DFT results

Q: What does DFT (PBEsol) give for Ti transport along the coincidence interface of Ru(0001) with TiN(111), N-terminated (16:13 heterointerface supercell, azimuthal angle 13.9°, misfit strain of 0.3% and 0.3% accommodated in TiN) (remark: the same calculation in r2SCAN missed its lab check; an idealized interface)?
A: The E<sub>segr</sub> vs the solute in its ground-state site in bulk Ru (<0 = bound) is -2.32 eV.

Q: What does rev-vdW-DF2 give for Ti diffusion along the coincidence interface of Ru(0001) with two sheets of graphene (matched at 13:16 surface cells, rotated by 13.9°, graphene strained by -1% and -1%) (remark: the same calculation in r2SCAN missed its lab check; an idealized interface)?
A: The E<sub>segr</sub> vs the solute in its ground-state site in bulk Ru (<0 = bound) is -0.93 eV.

Task: estimate the RPBE result for Si diffusion along the (21-31) twin boundary in hcp Ru (remark: the same calculation in r2SCAN missed its lab check).
Answer: E<sub>segr</sub> vs the solute in its ground-state site in bulk Ru (<0 = bound) -1.08 eV

Task: estimate the DFT (PBEsol) result for Cu diffusion along the coincidence interface of Ru(0001) with N-terminated wurtzite AlN(000-1) (4:3 heterointerface supercell, azimuthal angle 30°, misfit strain of 0.5% and 0.5% accommodated in AlN) (remark: the same calculation in r2SCAN missed its lab check; an idealized interface).
Answer: E<sub>segr</sub> vs the solute in its ground-state site in bulk Ru (<0 = bound) -0.68 eV

Q: What does DFT (PBEsol) give for Cu diffusion along the coincidence interface of Ru(0001) with O-terminated α-quartz SiO2(0001) (13:4 heterointerface supercell, azimuthal angle 13.9°, misfit strain of -0.9% and -0.9% accommodated in SiO<sub>2</sub>) (remark: the same calculation in r2SCAN missed its lab check; an idealized interface)?
A: The E<sub>segr</sub> vs the solute in its ground-state site in bulk Ru (<0 = bound) is -1.00 eV.

Q: What does DFT (PBEsol) give for C diffusion along the coincidence interface of Ru(0001) with β-Si3N4(0001) (matched at 25:3 surface cells, rotated by 30°, Si3N4 strained by 2.6% and 2.6%) (remark: the same calculation in r2SCAN missed its lab check; an idealized interface)?
A: The E<sub>segr</sub> vs the solute in its ground-state site in bulk Ru (<0 = bound) is -1.19 eV.